Simulation summary

[r2SCAN meta-GGA] Zn2SiO4 (R-3): electron mass (in the ab plane) = 0.40 m_e, electron mass (along c) = 0.38 m_e